PBEsol gives the band of the O-H stretch of weakly hydrogen-bonded OH bonded to Si (the lower in wavenumber of 2 such; one mode per cell) at the reacting site before the step O-HfI3* + H → O-HfI2* + HI (earlier: HfI4 binds at O-H and loses I as HI) on (101)-oriented alpha-cristobalite SiO<sub>2</sub> with 4.9 Q3 Si-OH surface sites per nm² (in-plane cell area of 1.6 nm²) (remark: not checked against measurements; rough, from few k-points) an infrared intensity (per cell, summed over both in-plane directions) of 890 km/mol.